Simulation summary

Compound  Space group  Case  lab value  Method  Remark  Result
RuCrSb2  Pmc21, no. 26  -  -  HSE06  doubtful: it includes the strain energy of another functional's geometry  E_form -0.20 eV per atom
FeF3  Pm-3m  spins 90° spiral  -  r²SCAN  -  net magnetization 0.00 μB per atom
K2MoOCl5  I4mm  -2% uniaxial strain along [100]  -  HSE06  -  maximum local spin moment 0.903 Bohr magnetons
MoPd4Ag  Pmmm  -1.2% biaxial strain in the (010) plane  -  r²SCAN  -  calculated bandgap energy 0.00 eV
CdZn5SSe5  P3m1, no. 156  [11-20] axis strained uniaxially by -0.8%  -  Stillinger-Weber (force field)  -  cell volume per atom 23.0 Å3/atom
chalcopyrite CuAlS2  -  -  electron mass 0.12 m_e (single crystal, exciton reflectivity analysis)  PBEsol  -  electron band mass 0.20 m_0
TiNbPd8  P4/m, no. 83  pressurized to 6 GPa  -  PBEsol  -  cell volume per atom 14.4 Å3/atom
Lu2SbO2  I4/mmm, no. 139  -  -  SevenNet-0 (machine-learned potential)  -  E_form -2.77 eV per atom